crystal & space group & system & theory & remark & integrated p spin density inside the atomic PAW sphere [electrons] \\
\hline
polar orthorhombic HfO$_2$ & Pca2$_1$ & La dopant on a Hf site (La$_{Hf}$), charge +2, spin 3/2, about C1 symmetry, nucleus: O with 2 Hf at 2.01 to 2.12 Å, 1 O at 2.29 Å and 1 La at 2.48 Å, 2.29 Å from the atom with the most spin & HSE06 & a lower, rearranged state exists; the ground state is unsure; the defect's images may have set the spin's place; the electron may be partly the host's own & 0.308 \\